Q: What does r²SCAN+rVV10 give for Mg2CdF6 (R-3)?
A: The theoretical band gap is 5.41 eV.

Q: What does r2SCAN give for NaCuMn3Se4 (#67)?
A: The largest atomic moment is 4.06 μB, the magnetisation is 0.00 T and the lead of parallel spins over the best other order is -364.8 meV per magnetic atom.

Q: What does r2SCAN give for OsSbP (P21/c)?
A: The volume is 18.0 Å³/atom.

Task: estimate the GW (G₀W₀@HSE06) result for NaBaBi (#189) (start: HSE06).
Answer: theoretical band gap 1.30 eV

Q: What does r2SCAN give for NaCl-type GdBi?
A: The volume is 32.5 Å³/atom.

Q: What does r2SCAN give for Sr2FeH6 (#225)?
A: The net moment is 0.00 μB/atom.

Q: What does r2SCAN give for Cs2BiCl5 (#12)?
A: The density is 3.81 g/cm³, the energy above competing phases is 10 meV/atom and the cohesive energy is 3.06 eV/atom.

Q: What does an independent-particle absorption spectrum (r²SCAN+rVV10, shifted to HSE06's gap) give for Bi2CuO2I3 (P4/nmm) (gap: HSE06, wavelength: 589, thickness: 500)?
A: The theoretical height of the onset of absorption above the band gap is 1.36 eV, the spread of the onset of absorption between polarisations is 0.01 eV, the absorption coefficient at 589 nm is 0.57 per μm, the limiting solar efficiency of a film 500 nm thick is 10.3 %, the refractive index at 589 nm is 2.72 and the birefringence at 589 nm is 0.137.

Q: What does HSE06 give for La2CI2 (#164)?
A: The theoretical band gap is 0.94 eV.

Q: What does r²SCAN+rVV10 give for Li2MgSiSe4 (#31)?
A: The theoretical band gap is 3.01 eV.

Q: What does r²SCAN+U give for Cs3CoFeO5 (#11)?
A: The density is 4.47 g/cm³ and the energy above competing phases is 52 meV/atom.

Q: What does HSE06 give for Li2ZnO2 (#43)?
A: The theoretical band gap is 4.25 eV.

Task: estimate the r2SCAN result for EuYBrF4 (#51).
Answer: energy of formation -3.89 eV/atom

Q: What does r²SCAN+rVV10 give for Ta2CN2 (#166)?
A: The energy of formation is -0.81 eV/atom.

Task: estimate the r2SCAN result for LiMgAs (#129).
Answer: energy of formation -0.88 eV/atom

Task: estimate the r²SCAN+rVV10 result for Ir2SbAsTe2 (P21).
Answer: energy of formation -0.47 eV/atom